{"formula": "initially bare 4H-SiC(11-20), after adsorbing 22.4 F per nm²", "case": "1.07 nm² cell", "xc": "rev-vdW-DF2//r2SCAN+rVV10", "remark": "a rebuilt layer, which a real surface needn't reach; r2SCAN+rVV10 missed its lab check on level shifts", "change in the vacuum level from the unmodified surface, with potentials aligned deep in the slab [eV]": 1.50}
{"formula": "(10-10) surface of GaN, capped with one OH per top-layer Ga and one H per top-layer N, in which 1.0 OH per nm² have been replaced by Br", "case": "0.99 nm² cell", "xc": "RPBE//r2SCAN+rVV10", "change in the vacuum level from the unmodified surface, with potentials aligned deep in the slab [eV]": 0.27}